amorphous indium-gallium oxide (1:5 In:Ga), O atom (bonded to 1 In and 3 Ga; 3.17 Å from the defect) at interstitial H (charge +1; as a hydroxyl; nearest metals Ga at 2.5 Å, In at 2.6 Å, Ga at 2.6 Å, In at 2.6 Å and Ga at 2.7 Å) by DFT (r2SCAN) (remark: such values missed their lab check; a learned potential made the glass; the sign means little, as η is near 1) -> ¹⁷O quadrupolar coupling constant C_Q 4.22 MHz, ηQ 1
gas-phase Rh(hfac)(CO) + HI oxidative addition yielding RhH(hfac)I(CO), hfac: hexafluoroacetylacetonate by ωB97X-D3(BJ) -> r(I···H) in the product (cleaved bond) 2.85 angstrom, Mayer bond order (MBO) of the cleaved I–H bond in the product 0.04, Rh-I distance in the product (new bond) 2.55 angstrom, Mayer bond order between the newly bonded Rh and I atoms in the product 1.06, Rh-H distance in the product (new bond) 1.49 angstrom, Mayer bond order between the newly bonded Rh and H atoms in the product 0.95
CCHCHCHC* → CHCHC* + CHC* on D0₂₃ ZrAl₃(110) (Al-terminated) by rev-vdW-DF2 (remark: this method missed its lab check) -> forward barrier Ea,fwd, referenced to the adsorbed reactant 1.16 eV
V (space group No. 229), decohesion between adjacent (110) planes, cut between atomic planes 2.11 Å apart by DFT (r2SCAN) -> broken-bond density 63.6 per nm², constrained (uniaxial-strain) modulus M normal to the plane 227 GPa